{"formula": "α-alumina", "case": "(Vac_O–Si_Al) defect complex, charge state 0, total spin 1/2, approximate point group C1", "xc": "DD-PBE0 on HSE06 geometries", "remark": "this charge is never the stable one", "integrated spin density summed over all Al sites [electrons]": 0.42, "integrated spin density summed over all O sites [electrons]": 0.33, "integrated spin density summed over all Si sites [electrons]": 0.25}
{"formula": "2H-aluminum nitride", "case": "Al_N center, charge state +3, total spin 1/2, approximate point group C1", "xc": "HSE", "remark": "this charge is never the stable one", "integrated spin density summed over all Al sites [electrons]": 0.71, "integrated spin density summed over all N sites [electrons]": 0.28}